HSE06 ΔSCF on r2SCAN+rVV10 geometries gives a surface Ge atom (bonded to 3 Ge, and to O of the adsorbate; 3.3 Å below the adsorbate-free surface's top heavy atom) beside reacted O3 (split into 2 × O (on Si) and O (on Ge and Si)) on Si0.5Ge0.5(100)(2×1) surface with one chlorine atom bonded to each end of every dimer (areal coverage of 0.82 per square nanometer) (remark: one random arrangement of the alloy; a 3p hole stands in for the 3d one; other products may be lower) a Ge 3d5/2 core-level binding energy (CLBE, from the surface's pre-adsorption vacuum level, aligned to one measured peak) of 35.63 eV and a Ge 3d5/2 binding energy shift relative to the substrate peak of 0.52 eV.

PBEsol ΔSCF on r2SCAN+rVV10 geometries gives a surface Ge atom (bonded to H and 2 Ge, and to F of the adsorbate; 1.6 Å below the adsorbate-free surface's top heavy atom) beside reacted ClF3 (split into ClF (with no bond to the surface) and 2 × F (on Ge)) on (OH + H)/Ge(100)-(2×1) (one pair per dimer, all OH on one side of the row) (areal coverage of 0.78 per square nanometer) (remark: a 3p hole stands in for the 3d one; other products may be lower) a Ge 3d5/2 core-level binding energy (CLBE, from the surface's pre-adsorption vacuum level, aligned to one measured peak) of 34.50 eV and a Ge 3d5/2 binding energy shift relative to the substrate peak of 0.63 eV.